Within HSE06 on r²SCAN geometries, 4H-SiC:In (P63mc, [In] = 1.3×10²¹ cm⁻³, 2.78% of C sites) (dopants: neutral and periodic, site: hexagonal, neighbors: 4 Si, lattice: undoped r2SCAN, site symmetry: 3m, SOC: off) (remark: not checked against measurements; another form is close in energy, and other methods may prefer it) is found to have a theoretical mean energy of the lowest majority-spin In p level in the gap (above the valence band edge) of 0.890 eV, a theoretical bottom of the lowest majority-spin In p level in the gap (above the valence band edge) of 0.890 eV, a theoretical top of the lowest majority-spin In p level in the gap (above the valence band edge) of 0.890 eV, a filling of the lowest majority-spin In p level in the gap of 100 % and a share on In of the lowest majority-spin In p level in the gap of 34 %.